DFT results

1. Pt2AlSi (P2_1/m): r²SCAN volume-normalised absorption cross-section of a small spherical particle in water over 400–700 nm 15 μm²/μm³, volume-normalised absorption cross-section of a small spherical particle in water over 700–1350 nm 9.7 μm²/μm³
2. Sc8Rh2Al (Imm2): r²SCAN volume-normalised absorption cross-section of a small spherical particle in water over 400–700 nm 18 μm²/μm³, volume-normalised absorption cross-section of a small spherical particle in water over 700–1350 nm 5.2 μm²/μm³